{"formula": "PbZrO3(001)/SnF3(100)", "xc": "r2SCAN+rVV10", "work of separation (WoS) [J/m^2]": 0.967, "shortest interfacial contact distance [Å]": 2.05, "interface dipole potential step ΔV [eV]": -2.30}
{"formula": "cubic ZrO2(111)/SrO(100)", "xc": "r2SCAN+rVV10", "work of separation (WoS) [J/m^2]": 0.441, "shortest interfacial contact distance [Å]": 2.81, "interface dipole potential step ΔV [eV]": 0.403}
{"formula": "CuBr(110)/ScAlO3(100)", "xc": "r2SCAN+rVV10", "work of separation (WoS) [J/m^2]": 0.751, "shortest interfacial contact distance [Å]": 1.87, "interface dipole potential step ΔV [eV]": 1.23}
{"formula": "F-43m SiGe(110) on P4/nmm ThOS(001)", "xc": "r2SCAN+rVV10", "work of separation (WoS) [J/m^2]": 0.922, "shortest interfacial contact distance [Å]": 2.26, "interface dipole potential step ΔV [eV]": 0.245}
{"formula": "BP(110)/CsHgF3(110)", "xc": "r2SCAN+rVV10", "work of separation (WoS) [J/m^2]": 1.70, "shortest interfacial contact distance [Å]": 1.40, "interface dipole potential step ΔV [eV]": -0.171}
{"formula": "Sn(100) bonded to MgAl2O4(001) (spinel type)", "xc": "r2SCAN+rVV10", "remark": "this method failed a lab check: a work of adhesion's change between two substrates", "interfacial cleavage energy [J/m^2]": 0.410, "adhesion energy W_ad (capped at twice the metal's surface energy) [J/m^2]": 0.413, "θ_c [°]": 108}
{"formula": "Pna21 CdP2(100) on C2/c Ba2ZnO3(001)", "xc": "r2SCAN+rVV10", "work of separation (WoS) [J/m^2]": 0.966, "shortest interfacial contact distance [Å]": 2.15, "interface dipole potential step ΔV [eV]": 1.74}
{"formula": "Ca(100)/WO3(001)", "xc": "r2SCAN+rVV10", "remark": "this method failed a lab check: work of separation", "work of separation (WoS) [J/m^2]": 4.06}